{"formula": "P4/nmm calcium hydride iodide (001)/P6₃/mmc tungsten diselenide (0001)", "xc": "r²SCAN+rVV10", "work of separation [J/m²]": 0.247, "shortest distance across [Å]": 3.88, "interface dipole [eV]": 0.00528}
{"formula": "P2₁/c lanthanum disilicate (001)/Pnma BaCu₂Se₂ (100)", "xc": "r²SCAN+rVV10", "work of separation [J/m²]": 0.874, "shortest distance across [Å]": 1.88, "interface dipole [eV]": -0.426}
{"formula": "Hf2 Sn1", "sg": "Pnma", "xc": "r²SCAN", "work of adhesion to Cu(111) by r2SCAN [J/m²]": 2.35, "energy of the interface with Cu(111) by r2SCAN [J/m²]": 0.97, "wetting ratio with Cu(111) by r2SCAN": 0.749}
{"formula": "Fm-3m palladium (100)/F-43m HfPdSn (100)", "xc": "r²SCAN+rVV10", "shortest distance across [Å]": 2.57, "interface dipole [eV]": 0.949}
{"formula": "InₓGa₁₋ₓSb (x = 0.1875)–AlₓGa₁₋ₓSb (x = 0.25) heterointerface (substrate: GaSb(001))", "xc": "HSE06 + spin-orbit coupling", "electron barrier from the first layer into the second [eV]": 0.278, "hole barrier from the first layer into the second [eV]": 0.177, "computed first layer's gap [eV]": 0.425, "computed second layer's gap [eV]": 0.880}
{"formula": "Cmcm BaPd (010)/F-43m TaRuSb (110) stack", "xc": "r²SCAN+rVV10 with HSE06 band edges", "remark": "this method failed a lab check: a barrier's change between two metals on one substrate", "electron barrier [eV]": 0.712, "hole barrier [eV]": 0.535}
{"formula": "Fm-3m Pt(100) on Pnnm RuAs2(101)", "xc": "r²SCAN+rVV10", "remark": "this method failed a lab check: work of separation", "work of separation [J/m²]": 3.47}
{"formula": "Tc₃Ir electrode on amorphous zirconia", "xc": "r²SCAN with HSE06 band edges", "remark": "a learned potential made the glass; doubtful", "hole barrier [eV]": 3.49}